When tetragonal Sr2AgMg in #123 is calculated with GGA-PBEsol, the computed band gap is 0.00 eV.
We ran GGA-PBEsol on Na3HF2 in Immm and found that its static permittivity is 6.4.
When Ag2CdSiS3Te in Cm is calculated with HSE, the computed smallest direct gap is 1.746 eV.
As measured, unstrained Mn3Ge (D0_19, P63/mmc) has an ordered moment of 2.4 μB (for Mn, 77 K, composition Mn3.4Ge). When hexagonal Mn3Ge in #194 (+1.6% (0001) biaxial strain) is calculated with LDA (VWN), the density of states within about 0.2 eV of the Fermi level is 1.164 states/eV per atom, the spin polarisation near the Fermi level is -9.02 % and the largest spin moment on one atom is 2.927 μB.
When tetragonal CsKCa2P2 in #99 is calculated with SCAN, the hole mass (harmonic mean over directions) is 0.843 m_e.
When orthorhombic CsAg2Bi in #59 is calculated with GGA-PBEsol, the volume is 33.2 Å³ per atom.
When NaLiZnSe2 in P3m1 is calculated with r²SCAN, the energy of formation is -1.18 eV per atom.
When trigonal Cd4Cu4S7Se in #156 is calculated with PET-OMAD-S (machine-learned potential), the energy of formation is -0.32 eV per atom.
When tetragonal TaMn2Ga in #123 is calculated with PBEsol+DMFT, the largest lasting moment of a d shell in the paramagnet is 1.236 μB, the largest instantaneous moment of a d shell is 2.262 μB and the mass enhancement of the quasiparticles is 2.690.
When tetragonal TaPd in #123 is calculated with r²SCAN+SOC, the density of states within about 0.2 eV of the Fermi level is 0.733 states/eV per atom.
When tetragonal ordered GaP0.5Sb0.5 in #122 is calculated with HSE, the energy of formation is -0.35 eV per atom.
When tetragonal CaZnMo2O8 in #82 is calculated with RPA@r²SCAN (remark: doubtful: the cell and its end members may not have kept one structure), the energy of mixing from CaMoO4 and ZnMoO4 in the I41/a structure is 28.28 meV/atom.